Simulation summary

Calculations on Pb substituting for Ba in BaTeS3 (space group Pnma) (1 in 8) with DFT (PBEsol) yield a substitution energy of 3.96 eV. Calculations on a (001) film of LaCoGe2 (about 8 Å thick, with Cu for the outermost Co) with DFT-LDA yield a mean density of states in a window of roughly ±0.2 eV centred on E_F of 0.587 states/eV per atom. With hybrid DFT (HSE06), we obtain for Mn substituting for Pt (5-fold site) in MoPt2Si3 (space group Pmc21) (12.5% Mn) a mean density of states in a window of roughly ±0.4 eV centred on E_F of 0.177 states/eV per atom, a spin polarization near E_F of -14.57 %, a total magnetic moment per cell of 3.471 Bohr magnetons and a maximum local spin moment of 3.671 Bohr magnetons. With r2SCAN+rVV10, we obtain for the (100) tetragonal Ni5Ga2Si surface (space group I4/mmm, #139) (3.6 Å film) (remark: doubtful) a mean density of states in a window of roughly ±0.2 eV centred on E_F of 0.698 states/eV per atom. With MACE-MPA-0 (machine-learned potential), we obtain for orthorhombic YWN2 (space group Pnma, #62) an atomic volume of 12.2 A^3/atom. Calculations on a slab model of the (110) surface of TaNbCrRu (about 11 Å thick, with Ti for the outermost Cr) with DFT (PBEsol) yield an average nearest-neighbor distance of 2.634 Å, a z_max − z_min of the atomic positions of 9.134 Å and a nearest-neighbor distance between a substituted site and the rest of the film of 2.678 Å. Calculations on a La(Ir)^0 center in trigonal SrLaIr (space group P3m1, #156) (27-atom cell, from the pure elements) with DFT (r2SCAN) yield a defect formation energy of 2.11 eV. Calculations on a slab model of the (001) surface of rhodium (about 9 Å thick, with Ni for the outermost Rh) with DFT-LDA yield a magnetization M of 0.32 μB/atom.